Simulation summary

CsVS2O8 in P-3, neutral Cs interstitial, 36-atom cell
functional: HSE06
calculated HOMO-LUMO gap: 0.134 eV
net spin magnetic moment per cell: 7 Bohr magnetons
highest spin moment of any atom: 1.902 Bohr magnetons